Simulation summary

With r2SCAN, we obtain for Ti3ZnN (P63/mmc) a worst-axis resistivity scaling figure of merit ρ$_{0}$ × λ of 37.5 ×10⁻¹⁶ Ω m².
Calculations on ordered Mg$_{0.2}$Cd$_{0.8}$Te (I$\bar{4}$m2) with HSE06 yield a calculated band gap E$_{g}$ of 1.9 eV.
Calculations on Be$_{13}$Pr (Fm$\bar{3}$c) with r2SCAN yield a 400–700 nm absorption cross section per volume of a sphere in water in the small-particle limit of 15 μm²/μm³ and a 700–1350 nm absorption cross section per volume of a sphere in water in the small-particle limit of 8.3 μm²/μm³.
With r2SCAN, we obtain for Y4Rh4Ge3 (C2/c) a closest Rh–Ge contact distance of 2.45 angstrom and a closest Y–Rh contact distance of 2.86 angstrom.